Computed values

Task: estimate the SevenNet-l3i5 (machine-learned potential) result for VTa5N6 (#189).
Answer: volume per atom 11 A^3/atom

In the lab, unstrained NbN (cubic, Fm-3m) shows a density of 8360 kg/m³, or 8.36 g/cm³.
Q: What does PBE give for NbN (#109) (-1.5% biaxial strain in the (001) plane)?
A: The unit-cell edge length a is 2.867 Å, the unit-cell parameter c is 10.40 Å, the theoretical density is 8.306 g/cm^3, the average nearest-neighbor distance is 2.200 Å, the minimum first-shell distance around N is 2.200 Å and the distance from N to its farthest first-shell neighbor is 2.259 Å.

Task: estimate the PET-OMat-S (machine-learned potential) result for TiZr2HfN4 (#25).
Answer: volume per atom 11 A^3/atom

Q: What does r2SCAN give for Cu3AsSe4 (I-42m) (+1.5% uniaxial strain along [001])?
A: The average DOS within approximately ±0.2 eV of the Fermi level is 0.289 states/eV per atom.

Task: estimate the PBEsol result for TaNbN2 (P-6m2) (+3% biaxial strain in the (0001) plane).
Answer: unit-cell edge length a 3.041 Å, unit-cell parameter c 5.446 Å, theoretical density 11.50 g/cm^3, average nearest-neighbor distance 2.219 Å, minimum first-shell distance around N 2.216 Å and distance from N to its farthest first-shell neighbor 2.227 Å

Task: estimate the PBE result for CoNi3Si8 (Cmmm) (+2% uniaxial strain along [001]).
Answer: average DOS within approximately ±0.4 eV of the Fermi level 0.219 states/eV per atom, strain energy per atom 2.769 meV/atom and applied uniaxial stress (σ > 0 for tension) 3.509 GPa

Q: What does PBE give for Hf3ZrO8 (I-42m) (on the lattice of Hf3TiO8)?
A: The theoretical minimum direct band gap is 4.542 eV.

Q: What does PBE give for In2ScN3 (#36) (+1% uniaxial strain along [001], other dimensions held)?
A: The theoretical band gap Eg is 1.5 eV.